Simulation summary

## V$_{2}$WMo (210) surface (space group F-43m)
r2SCAN results
surface energy: 3.32 J/m²

## Mg$_{30}$CoVO$_{32}$ (space group P4/mmm)
r2SCAN+U results
surface V_O formation energy: 6.31 eV

## hexagonal LaScCu4 (space group P6/mmm), (10-12) slab
r2SCAN results
work function Φ: 3.39 eV

## MnPt$_{8}$Ga$_{7}$Sn$_{8}$ (space group F-43m)
r2SCAN results
max. atomic moment: 4.19 Bohr magnetons
saturation magnetization: 0.00 T
magnitude of the spin polarization at the Fermi level: 0.00 %
energy of the lowest non-ferromagnetic order relative to the ferromagnetic state: -5 meV per magnetic atom

## Ga$_{4}$Se$_{3}$S (space group Cm)
r2SCAN+rVV10 results
formation energy per atom: -0.70 eV/atom

## Ga$_{15}$RuSi$_{16}$O$_{48}$ (space group Cm)
HSE06 results
theoretical E$_{gap}$: 2.59 eV

## Zr$_{3}$Mn$_{2}$Ga$_{6}$ (space group Pmmn)
r2SCAN results
formation energy per atom: -0.55 eV/atom

## Sr$_{4}$Sn$_{4}$O$_{11}$ (space group P1)
r2SCAN results
remark: no self-trapped carrier was found
STH binding energy: 0.00 eV

## RbU$_{3}$O$_{9}$ (space group P6/mmm)
r2SCAN results
density: 6.75 g/cm^3
energy above the convex hull of competing phases: 27 meV atom⁻¹
E$_{coh}$: 6.51 eV/atom
total density of states (TDOS) at E$_{F}$: 0.95 per eV per atom

## Bi2O2(TeO3) (space group Aem2), Cr on Te's site
the study of a defect in HSE06 (with r2SCAN+rVV10's lattice and size correction) results
depth of the defect donor level from the conduction band edge (HSE06 hybrid functional): 0.98 eV
HSE06 defect acceptor level above the VBM: 2.31 eV
HSE06 trap depth of the deepest defect level, relative to the nearest band edge: 1.38 eV

## D022 niobium trialuminide
r2SCAN results
shear modulus: 115 GPa
Young's modulus (Y): 270 GPa

## Ti$_{4}$TaAl$_{3}$ (space group I4/mcm)
r2SCAN results
net magnetic moment μ: 0.00 μB per atom

## Cu$_{5}$Au$_{4}$Ga (space group P-1)
r2SCAN results
volume: 14.3 Å^3/atom

## KV2Te3 (space group P21/m), (001) surface
r2SCAN+rVV10 results
surface energy: 0.49 J/m²

## HgC$_{3}$NH$_{10}$I$_{3}$ (space group P2$_{1}$/c)
G0W0 with spin-orbit coupling results
theoretical E$_{gap}$: 3.85 eV

## ErHgIn$_{2}$ (space group P4/mmm)
r2SCAN+rVV10 results
formation energy per atom: -0.50 eV/atom